We ran r²SCAN on Mg3Ca3Ge2O2 in Fmm2, no. 42 and found that its mean Mg–neighbor distance (2 nearest neighbors) is 2.210 Å.